DFT results

* TiSiO4 (Cmmm), on the lattice of GeSiO4: GW (G₀W₀@PBE) calculated band gap 2.89 eV
* Ti2Si3C5 (P3m1, No. 156), at 8 gigapascals: MACE-MPA-0 (machine-learned potential) mean atomic volume 11.1 Å³ per atom
* Pb4SSe2Te (Pmmm, No. 47): PBEsol (remark: without LO-TO splitting) highest phonon wavenumber at q = 0 (without LO–TO splitting) 176 cm^-1
* MoReSn2S8 (Pmm2, No. 25), [001] axis strained uniaxially by +0.5%: PBE density of states within about 0.4 eV of the Fermi energy 0.333 states/eV per atom
* Sc2GaAlO6 (R3, No. 146), biaxial ε_∥ = -3%, (0001) plane: MS2 CBM effective mass 2.12 mₑ
* Mo4S5Se3 (Pm, No. 6), ordering with Pm symmetry, 35% of pairs unlike: PBE+D3(BJ) mean atomic volume 18.1 Å³ per atom
* InGaSeTe (P3m1, No. 156): PBE0 calculated band gap 1.38 eV
* Y2Sc4GaN7 (R3m, No. 160): PET-OMat-S (machine-learned potential) lowest Γ-point phonon frequency excluding acoustic modes (imaginary reported as negative) 61.85 cm^-1